DFT results

Compound	Space group	System	Method	Ionization potential [eV]
InGaNAs	R3m	(11-20) surface, 7.1 Å film	GGA-PBEsol	4.5
Ga2AlInP4	Cm	(010)-oriented surface, film 7.9 angstroms in thickness	GGA-PBE	5.5
Sc2CSe	R3m	(11-20) surface, 5.7 Å film	r²SCAN	3.7
KLaHf2O6	I-42m	(100) surface, 8.5 Å film	GGA-PBE	5.6